ZrPtSe4 (P-3m1) / WC (remark: doubtful: it includes the strain energy of another functional's geometry) / formation energy -0.9 eV per atom
Ag2CuAl (Pmm2, #25) / PBE+SOC / density of states within about 0.2 eV of the Fermi level 0.315 states/eV per atom
NbWRu2O8 (P2/m) / GGA-PBEsol / density of states within about 0.4 eV of the Fermi level 0.582 states/eV per atom
Mg3Pb2SiCl18, nanosheet / HSE06@PBE / ionization potential 8.9 eV